First-principles data

1. InCo (10$\bar{1}$0) surface in P6/mmm, slab thickness = 10.4 Å: HSE06 mean density of states in a window of roughly ±0.2 eV centred on E$_{F}$ 0.301 states/eV per atom, maximum local spin moment 1.913 μ_B
2. Cu8P in I4/mmm, (100) surface, 3.8 Å film: r²SCAN+D3(BJ) mean density of states in a window of roughly ±0.2 eV centred on E$_{F}$ 0.420 states/eV per atom
3. In$_{5}$Y$_{4}$Sr (101) surface in P4/mmm, slab thickness = 11.1 Å: HSE12s (remark: doubtful) mean density of states in a window of roughly ±0.2 eV centred on E$_{F}$ 0.670 states/eV per atom
4. Au2Al in Pnma, (100) surface, 13.6 Å film: SOGGA (remark: doubtful) mean density of states in a window of roughly ±0.2 eV centred on E$_{F}$ 0.275 states/eV per atom
5. Ga$_{3}$Pd$_{2}$PtMg$_{3}$ (10$\bar{1}$0) surface in P$\bar{6}$2m, slab thickness = 12.0 Å: TM (remark: doubtful) mean density of states in a window of roughly ±0.2 eV centred on E$_{F}$ 0.432 states/eV per atom
6. ZnBa$_{2}$, (110) film, approximately 12 Å thick, with Ca on the outermost Ba sites: PBEsol mean density of states in a window of roughly ±0.2 eV centred on E$_{F}$ 0.910 states/eV per atom
7. Pb$_{3}$Ba, (0001) film, approximately 14 Å thick: HISS mean density of states in a window of roughly ±0.2 eV centred on E$_{F}$ 0.348 states/eV per atom
8. MoZr$_{3}$C$_{2}$N$_{2}$ (010) surface in Cm, slab thickness = 8.0 Å: rev-vdW-DF2 mean density of states in a window of roughly ±0.2 eV centred on E$_{F}$ 0.441 states/eV per atom
9. RuLa$_{3}$Te (010) surface in C2/m, slab thickness = 8.6 Å: r2SCAN mean density of states in a window of roughly ±0.2 eV centred on E$_{F}$ 0.632 states/eV per atom
10. RuTi$_{3}$ in Immm: SG4 mean density of states in a window of roughly ±0.2 eV centred on E$_{F}$ 1.115 states/eV per atom, mean carrier speed at the Fermi energy 2.602 10⁵ m/s
11. SnCuAg$_{2}$Se$_{4}$ in I$\bar{4}$2m: r2SCAN mean density of states in a window of roughly ±0.2 eV centred on E$_{F}$ 0.552 states/eV per atom
12. V4C3 in R-3m, (10-11) surface, 5.0 Å film: r2SCAN mean density of states in a window of roughly ±0.2 eV centred on E$_{F}$ 0.554 states/eV per atom
13. Al$_{5}$Se$_{8}$ (001) surface in F$\bar{4}$3m, slab thickness = 10.4 Å: TM mean density of states in a window of roughly ±0.2 eV centred on E$_{F}$ 0.282 states/eV per atom
14. TiSc$_{4}$N$_{4}$ in I4/m: PBEsol mean density of states in a window of roughly ±0.2 eV centred on E$_{F}$ 0.376 states/eV per atom, Voigt–Reuss–Hill shear modulus 128.6 GPa, E$_{VRH}$ 311.4 GPa, second-order elastic constant C$_{11}$ 354.4 GPa, second-order elastic constant C$_{12}$ 85.25 GPa, second-order elastic constant C$_{13}$ 93.48 GPa
15. Sn$_{4}$PtIr (101) surface in P4/mmm, slab thickness = 14.8 Å: BLYP mean density of states in a window of roughly ±0.2 eV centred on E$_{F}$ 0.299 states/eV per atom
16. SnIn$_{8}$ (001) surface in I4/mmm, slab thickness = 5.0 Å: rMS-RPBEl (remark: doubtful) mean density of states in a window of roughly ±0.2 eV centred on E$_{F}$ 0.659 states/eV per atom
17. GeSi$_{3}$C (11$\bar{2}$0) surface in R$\bar{3}$m, slab thickness = 5.4 Å: r²SCAN+SOC mean density of states in a window of roughly ±0.2 eV centred on E$_{F}$ 0.273 states/eV per atom
18. L12 Pd$_{3}$Y (111) surface, slab thickness = 4.7 Å: LDA mean density of states in a window of roughly ±0.2 eV centred on E$_{F}$ 0.529 states/eV per atom
19. Ti$_{5}$NbC$_{6}$ (010) surface in C2/m, slab thickness = 13.8 Å: r²SCAN+SOC mean density of states in a window of roughly ±0.2 eV centred on E$_{F}$ 0.277 states/eV per atom
20. PtIrLaSi$_{2}$ (100) surface in P4/nmm, slab thickness = 8.4 Å: r2SCAN mean density of states in a window of roughly ±0.2 eV centred on E$_{F}$ 0.565 states/eV per atom
21. Mg3Y2 in P4/mmm: r²SCAN+D3(BJ)-ATM mean density of states in a window of roughly ±0.2 eV centred on E$_{F}$ 0.764 states/eV per atom
22. ZnNiPtTi (100) surface in I$\bar{4}$m2, slab thickness = 7.6 Å: r2SCAN mean density of states in a window of roughly ±0.2 eV centred on E$_{F}$ 0.723 states/eV per atom
23. ZnMn$_{2}$C (10$\bar{1}$0) surface in P6$_{3}$/mmc, slab thickness = 4.9 Å: HSE06 mean density of states in a window of roughly ±0.2 eV centred on E$_{F}$ 0.336 states/eV per atom, maximum local spin moment 3.536 μ_B
24. GaVO$_{2}$, (11-20) film, around 8 Å in thickness, indices relative to the ordered structure's axes, outermost Ga exchanged for Al: PBEsol mean density of states in a window of roughly ±0.2 eV centred on E$_{F}$ 0.268 states/eV per atom
25. Sn$_{4}$Sr (110) surface in Cmcm, slab thickness = 9.1 Å: r2SCAN mean density of states in a window of roughly ±0.2 eV centred on E$_{F}$ 0.473 states/eV per atom
26. PdRh$_{4}$, (001) film, roughly 14 Å in thickness, a {110} face of the cubic parent, outermost rhodium substituted with cobalt: r2SCAN mean density of states in a window of roughly ±0.2 eV centred on E$_{F}$ 1.143 states/eV per atom, DOS spin polarization near E$_{F}$ 4.11 %, maximum local spin moment 2.300 μ_B
27. Cu$_{2}$Hf (110) surface in I4/mmm, slab thickness = 11.5 Å: r2SCAN mean density of states in a window of roughly ±0.2 eV centred on E$_{F}$ 0.423 states/eV per atom
28. HfSc$_{4}$Y (110) surface in Amm2, slab thickness = 8.3 Å: PBEsol mean density of states in a window of roughly ±0.2 eV centred on E$_{F}$ 1.913 states/eV per atom
29. V2Ru2Ga in Cmcm, (001) surface, 8.3 Å film: optB86b-vdW mean density of states in a window of roughly ±0.2 eV centred on E$_{F}$ 0.909 states/eV per atom
30. RuSrPF (100) surface in P4/nmm, slab thickness = 6.0 Å: HSE06 mean density of states in a window of roughly ±0.2 eV centred on E$_{F}$ 0.196 states/eV per atom
31. Sn$_{2}$Au$_{2}$Ba (100) surface in P4/nmm, slab thickness = 4.8 Å: LDA (remark: doubtful) mean density of states in a window of roughly ±0.2 eV centred on E$_{F}$ 0.492 states/eV per atom
32. In$_{2}$Pd$_{4}$La (101) surface in I4/mmm, slab thickness = 13.1 Å: HSE06 mean density of states in a window of roughly ±0.2 eV centred on E$_{F}$ 0.370 states/eV per atom